First-principles data

r2SCAN+rVV10 gives the reaction Mo(CO)6 → Mo(CO)5* + CO* at a full inhibitor layer of pyridine (bound by pyridine → C5H4N* + ½ H2; 4.7 per nm²), less one molecule per cell, on bare W(110) slab (slab cell with a surface area of 1.48 nm²) (remark: not checked against measurements; other bonds change too; the inhibitors move aside, over an unknown barrier) a reaction energy to the adsorbed products, relative to the separated reactants of -2.28 eV.
rev-vdW-DF2//r2SCAN+rVV10 gives the reaction HfCl4 → HfCl3* + Cl* on O-precovered Ru(0001) (θ = 0.25 ML, hcp hollows, 2×2 structure) (slab cell with a surface area of 1.01 nm²) (remark: not checked against measurements) an energy change from isolated reactants to adsorbed products, surface annealed of -2.30 eV.
optB88-vdW//rev-vdW-DF2 gives the reaction CH3I* → CH3* + I* on Al/Ni-terminated NiAl(110) (remark: not checked against measurements) a reaction energy relative to isolated adsorbed species, without coadsorbate interactions of -0.91 eV.
rev-vdW-DF2 gives the elementary step CH₂NH₂* → CHNH₂* + H* on the Si-terminated (011) surface of IrSi (axes b < a < c) (remark: not checked against measurements) a reaction energy relative to isolated adsorbed species, without coadsorbate interactions of 0.27 eV.
rev-vdW-DF2//r2SCAN+rVV10 predicts that the reaction [C5H13O2Si]* + Mo(cht)(CO)3 → [C5H13O2Si]Mo(cht)(CO)2* + CO (Mo(cht)(CO)3 = tricarbonyl(cycloheptatriene)molybdenum) at a full inhibitor layer of trimethoxy(propyl)silane (bound by Si(nPr)(OMe)3 + H* → SiC5H13O2* + CH4O; 2.8 per nm²) on amorphous SiO2 with 4.1 OH per nm² (1.45 nm² cell) (remark: not checked against measurements; one patch of a glass that a learned potential made; the slab has a lower form) has a reaction energy to the adsorbed products, relative to the separated reactants of 1.33 eV and a reaction energy between isolated reactants and isolated products of 1.46 eV.
optB88-vdW//rev-vdW-DF2 predicts that the formation of CHOH* and H* from CH₂OH* on the Mo/N-terminated β-Mo₂N(001) slab (remark: not checked against measurements; the program warned about an electronic state) has a reaction energy relative to isolated adsorbed species, without coadsorbate interactions of 0.18 eV.
optB88-vdW//rev-vdW-DF2 gives Al(N(CH₃)₂)3Cl* → Al(N(CH₃)₂)2Cl* + N(CH₃)₂* on the Al-terminated RuAl(100) surface (remark: this method puts whole depositions too far uphill) a reaction energy relative to isolated adsorbed species, without coadsorbate interactions of -0.09 eV.
RPBE//r2SCAN+rVV10 gives the reaction O-H* + O-ZrCl3* → (O)2ZrCl2* + HCl (later ligand exchange; following O-H* + ZrCl4 → O-ZrCl3* + HCl; the grafted Zr is bonded to one O and two OH of the surface) on hydroxylated α-Al₂O₃(0001) with 15.3 bridging OH/nm² (lateral cell area of 1.37 nm²) (remark: not checked against measurements; other bonds change too) a reaction energy including product desorption of 1.30 eV, a reaction energy, final state = products on the surface before desorption of 1.08 eV and an E_des of the gaseous product of 0.21 eV.